1. PtPdNi2Si2 [P4mm], neutral Pd-on-Si antisite (next to 4 Ni, 4 Pd and 1 Pt), 24-atom cell, from the pure elements: LAK (remark: doubtful: it includes the strain energy of another functional's geometry) energy of formation 3.10 eV
2. SrRu₂GeAs(100) [I4mm], 6.3 Å thick: r2SCAN meta-GGA surface energy per unit area 1.63 J m-2
3. LaYSeS [R3m], V_Se (q = 0) center, relative to the pure elements, supercell of 28 atoms: r²SCAN+SOC energy of formation 4.67 eV
4. Ba₃PdO₄ [I4/mmm]: r2SCAN meta-GGA volume per atom 18.1 A^3/atom
5. NbMoCr₄ [F4̄3m], vanadium-on-molybdenum substitution, 1/4 substitution: GAM substitution energy E_sub -0.10 eV
6. BaTiF₆(112̄0) [R3̄m], 7.4 Å thick: HISS+SOC VBM depth below vacuum 11.77 eV
7. Mg₂MnI₆ [P3̄1m]: r²SCAN+rVV10 elastic stiffness c44 5.77 GPa, largest atomic spin magnetic moment 4.631 μ_B, ν (Hill average) 0.258
8. monoclinic HfO2 [P21/c], Mg substituting for Hf, 25% Mg: r2SCAN meta-GGA cell length a 5.240 Å, length of lattice vector b 5.116 Å, lattice parameter c 5.212 Å, average distance from the dopant site to its 7 nearest neighbors 2.182 Å, volumetric strain based on volume per atom -0.480 %